Calculated properties

Formula, Space group, System, Theory, ¹⁷O C_Q [MHz], Spin-up minus spin-down electron count in the atom's Voronoi cell [electrons]
monoclinic HfO2, "P21/c, No. 14", "point defect Mn(Hf), charge -1, spin 2, about C1 symmetry, nucleus: O with 3 Hf at 2.06 to 2.11 Å, 2.72 Å from the atom with the most spin", r2SCAN on HSE06 geometries, 1.94, 0.017